DFT results

According to r²SCAN+rVV10, YBiO$_2$Br$_2$ (P4mm, tetragonal) has an electron density of states mass of 0.31 m_e, an effective density of conduction states at 300 K of 4.3e+18 per cm³, a distance to the next conduction band of 1.90 eV, a hole mass of 1.6 m_e, a hole density of states mass of 6.8 m_e and an effective density of valence states at 300 K of 4.5e+20 per cm³.
At the DFT (r2SCAN) level, chalcopyrite AgAlS2 (I-42d) shows an electron density of states mass of 0.25 m_e, an effective density of conduction states at 300 K of 3.1e+18 per cm³, a distance to the next conduction band of 0.65 eV, a hole mass of 2.2 m_e, a hole density of states mass of 6.3 m_e and an effective density of valence states at 300 K of 4e+20 per cm³.
According to DFT (r2SCAN), SmBi$_2$O$_4$Br (P4/mmm, tetragonal) has an electron density of states mass of 0.29 m_e, an effective density of conduction states at 300 K of 3.9e+18 per cm³, a distance to the next conduction band of 2.02 eV, a hole mass of 1.0 m_e, a hole density of states mass of 2.0 m_e and an effective density of valence states at 300 K of 7e+19 per cm³.
According to r²SCAN+U, perovskite TbMnO$_3$ has an electron density of states mass of 2.2 m_e, an effective density of conduction states at 300 K of 8e+19 per cm³, a distance to the next conduction band of its spin of 0.49 eV, a distance to the conduction bottom of the other spin of 1.91 eV, a hole mass of 2.6 m_e and a hole density of states mass of 2.8 m_e.
At the r²SCAN+rVV10 level, Bi$_2$Te$_2$S (R3m, rhombohedral) shows an electron density of states mass of 0.62 m_e, an effective density of conduction states at 300 K of 1.2e+19 per cm³, a distance to the next conduction band of 0.34 eV, a hole mass of 0.58 m_e, a hole density of states mass of 1.6 m_e and an effective density of valence states at 300 K of 5.1e+19 per cm³.
According to r²SCAN+rVV10, C$_{22}$H$_{20}$CdN$_6$O$_{10}$ (P-1, triclinic) has an electron density of states mass of 7.1 m_e, an effective density of conduction states at 300 K of 4.7e+20 per cm³, a distance to the next conduction band of 0.34 eV, a hole mass of 2.3 m_e, a hole density of states mass of 4.7 m_e and an effective density of valence states at 300 K of 2.6e+20 per cm³.
At the DFT (r2SCAN) level, YAgSeS (P2$_1$, monoclinic) shows an electron density of states mass of 0.46 m_e, an effective density of conduction states at 300 K of 7.9e+18 per cm³, a distance to the next conduction band of 0.22 eV, a hole mass of 0.62 m_e, a hole density of states mass of 0.60 m_e and an effective density of valence states at 300 K of 1.2e+19 per cm³.
According to DFT (r2SCAN), beta-LiAsSe$_2$ has an electron density of states mass of 1.2 m_e, an effective density of conduction states at 300 K of 3.3e+19 per cm³, a distance to the next conduction band of 1.46 eV, a hole mass of 0.80 m_e, a hole density of states mass of 1.9 m_e and an effective density of valence states at 300 K of 6.6e+19 per cm³.
At the DFT (r2SCAN) level, Cu$_2$U$_3$S$_7$ (P6$_3$, hexagonal) shows an electron density of states mass of 6.0 m_e, an effective density of conduction states at 300 K of 3.7e+20 per cm³, a distance to the next conduction band of its spin of 0.00 eV, a distance to the conduction bottom of the other spin of 0.68 eV, a hole mass of 2.6 m_e and a hole density of states mass of 2.3 m_e.
At the r²SCAN+rVV10 level, Sr8P5Cl (I-4) shows an electron density of states mass of 0.74 m_e, an effective density of conduction states at 300 K of 1.6e+19 per cm³, a distance to the next conduction band of 0.15 eV, a hole mass of 1.0 m_e, a hole density of states mass of 1.7 m_e and an effective density of valence states at 300 K of 5.4e+19 per cm³.
According to DFT (r2SCAN), ordered Sn$_{0.5}$Ge$_{0.25}$Si$_{0.25}$ (I-42d, tetragonal) has an electron density of states mass of 0.027 m_e, an effective density of conduction states at 300 K of 1.1e+17 per cm³, a distance to the next conduction band of 0.42 eV, a hole mass of 0.24 m_e, a hole density of states mass of 0.72 m_e and an effective density of valence states at 300 K of 1.5e+19 per cm³.
According to r²SCAN+rVV10, La$_3$AuSiSe$_7$ (P6$_3$, hexagonal) has an electron density of states mass of 1.3 m_e, an effective density of conduction states at 300 K of 3.9e+19 per cm³, a distance to the next conduction band of 0.40 eV, a hole mass of 1.3 m_e, a hole density of states mass of 2.2 m_e and an effective density of valence states at 300 K of 8.2e+19 per cm³.
According to r²SCAN+rVV10, EuAt$_2$ (P-3m1, trigonal) has an electron density of states mass of 2.8 m_e, an effective density of conduction states at 300 K of 1.2e+20 per cm³, a distance to the next conduction band of its spin of 0.55 eV, a hole mass of 17 m_e, a hole density of states mass of 15 m_e and an effective density of valence states at 300 K of 1.4e+21 per cm³.
According to r²SCAN+rVV10, C$_{12}$H$_{10}$BrN$_3$O$_2$S (P-1, triclinic) has an electron density of states mass of 5.4 m_e, an effective density of conduction states at 300 K of 3.1e+20 per cm³, a distance to the next conduction band of 0.02 eV, a hole mass of 3.9 m_e, a hole density of states mass of 5.1 m_e and an effective density of valence states at 300 K of 2.9e+20 per cm³.
At the r²SCAN+rVV10 level, K$_2$TlCdCl$_5$ (Immm, orthorhombic) shows an electron density of states mass of 2.4 m_e, an effective density of conduction states at 300 K of 9.1e+19 per cm³, a distance to the next conduction band of 0.25 eV, a hole mass of 1.6 m_e, a hole density of states mass of 8.0 m_e and an effective density of valence states at 300 K of 5.7e+20 per cm³.
At the DFT (r2SCAN) level, cubic Ca2Sn (Fm-3m) shows an electron density of states mass of 0.93 m_e, an effective density of conduction states at 300 K of 2.2e+19 per cm³, a distance to the next conduction band of 1.06 eV, a hole mass of 3.0 m_e, a hole density of states mass of 23 m_e and an effective density of valence states at 300 K of 2.8e+21 per cm³.
According to r²SCAN+rVV10, CmBrCl$_2$ (Pm, monoclinic) has an electron density of states mass of 28 m_e, an effective density of conduction states at 300 K of 3.7e+21 per cm³, a distance to the next conduction band of its spin of 0.00 eV, a hole mass of 4.5 m_e, a hole density of states mass of 5.3 m_e and an effective density of valence states at 300 K of 3e+20 per cm³.
According to DFT (r2SCAN), Ca$_2$AgSbS$_4$ (Fmm2, orthorhombic) has an electron density of states mass of 0.91 m_e, an effective density of conduction states at 300 K of 2.2e+19 per cm³, a distance to the next conduction band of 0.05 eV, a hole mass of 0.24 m_e, a hole density of states mass of 0.25 m_e and an effective density of valence states at 300 K of 3.1e+18 per cm³.
At the r²SCAN+rVV10 level, CsRbKBi (F-43m, cubic) shows an electron density of states mass of 0.13 m_e, an effective density of conduction states at 300 K of 1.2e+18 per cm³, a distance to the next conduction band of 1.20 eV, a hole mass of 1.1 m_e, a hole density of states mass of 9.0 m_e and an effective density of valence states at 300 K of 6.8e+20 per cm³.
At the r²SCAN+U level, SrV$_4$O$_9$ (P4/n, tetragonal) shows an electron density of states mass of 9.7 m_e, an effective density of conduction states at 300 K of 7.6e+20 per cm³, a distance to the next conduction band of its spin of 0.00 eV, a hole mass of 15 m_e, a hole density of states mass of 18 m_e and an effective density of valence states at 300 K of 2e+21 per cm³.
At the DFT (r2SCAN) level, AlSnO(BO$_3$) (Pnma, orthorhombic) shows an electron density of states mass of 4.3 m_e, an effective density of conduction states at 300 K of 2.2e+20 per cm³, a distance to the next conduction band of 0.00 eV, a hole mass of 1.2 m_e, a hole density of states mass of 1.3 m_e and an effective density of valence states at 300 K of 3.7e+19 per cm³.
According to r²SCAN+rVV10, HgCN$_2$ (P2$_1$/c, monoclinic) has an electron density of states mass of 2.8 m_e, an effective density of conduction states at 300 K of 1.2e+20 per cm³, a distance to the next conduction band of 0.00 eV, a hole mass of 1.2 m_e, a hole density of states mass of 2.1 m_e and an effective density of valence states at 300 K of 7.8e+19 per cm³.
At the r²SCAN+rVV10 level, ZnGa2Te3S (P1) shows an electron density of states mass of 0.24 m_e, an effective density of conduction states at 300 K of 2.9e+18 per cm³, a distance to the next conduction band of 0.69 eV, a hole mass of 0.50 m_e, a hole density of states mass of 1.4 m_e and an effective density of valence states at 300 K of 4.1e+19 per cm³.
According to DFT (r2SCAN), Fr2RbInF6 (Fm-3m) has an electron density of states mass of 0.44 m_e, an effective density of conduction states at 300 K of 7.3e+18 per cm³, a distance to the next conduction band of 2.51 eV, a hole mass of 2.9 m_e, a hole density of states mass of 17 m_e and an effective density of valence states at 300 K of 1.8e+21 per cm³.